Calculated properties

GGA-PBEsol run on ZrRhBi (F-43m) (remark: without LO-TO splitting) finished: highest optical phonon frequency at Γ = 196 1/cm
GGA-PBEsol run on CaLu2O4 (Cmcm, #63) finished: E_form = -3.41 eV/atom
GFN1-xTB (tight binding) run on Ti6SeO5 (P-62m, #189), -2% biaxial strain in the (10-10) plane (remark: without LO-TO splitting) finished: highest optical phonon frequency at Γ = 373 1/cm
rVV10 run on NbWMo2Se8 (Pmm2, #25) finished: atomic volume = 21.7 Å^3/atom
PET-OMat-S (machine-learned potential) run on Sc2InAlN4 (C2/m, #12) finished: E_form = -1.13 eV/atom
PBEsol+DMFT run on CsNaPdO2 (C2/m) finished: max. long-lived d moment (PM state) = 0.025 μB, maximum instantaneous local moment of a d shell = 0.821 μB
GGA-PBEsol run on Y2SbO2 (I4/mmm), on the lattice of Y2BiO2 finished: wavenumber of the lowest-lying optical phonon at the Brillouin zone centre (negative if imaginary) = 62.34 1/cm
r²SCAN run on MgCdZn2Te3Se (Cm) finished: E_form = -0.74 eV/atom